Simulation summary

Calculations on PTe (I4/mmm, tetragonal) with r2SCAN-L yield an E_f of 0.29 eV/atom.
Calculations on lanthanum indium copper oxide (La3InCu4O8) (R-3m, rhombohedral) with r²SCAN yield an E_f of -2.20 eV/atom.
With BLYP, we obtain for tantalum titanium germanide (TaTiGe) (P-62m, hexagonal) (remark: doubtful: it includes the strain energy of another functional's geometry) an E_f of -0.30 eV/atom.
With PBEsol, we obtain for Ag3CuGe2Se2Te4 (P1, triclinic) an E_f of -0.05 eV/atom.
Calculations on barium calcium germanide (BaCa3Ge8) (R32, rhombohedral) with PBEsol yield an E_f of -0.44 eV/atom.
Calculations on calcium gold silicide (CaAuSi) (P-6m2, hexagonal) with rSCAN yield an E_f of -0.69 eV/atom.
With r²SCAN, we obtain for LiMgSb (P63mc) an E_f of -0.63 eV/atom.
With MACE-MPA-0 (machine-learned potential), we obtain for the Zr-Ga-Al compound ZrGaAl (P4/nmm, tetragonal) an E_f of -0.53 eV/atom.
Calculations on CsKSe (P42/mmc) with r²SCAN yield an E_f of -1.25 eV/atom.
Calculations on cesium aluminum hydride (CsAlH2) (Cmcm, orthorhombic) with PBEsol yield an E_f of -0.21 eV/atom.
Calculations on CdHg2STe2 (Cm, monoclinic) with PBEsol yield an E_f of -0.24 eV/atom.
Calculations on RhLiCu4 (F-43m) with PBEsol yield an E_f of 0.06 eV/atom.